SnGeTe3 (Ima2, #46), (0 1 0)-oriented surface, 12.6 Å film; DFT-LDA (remark: doubtful); DOS near EF (about ±0.2 eV): 0.340 states/eV per atom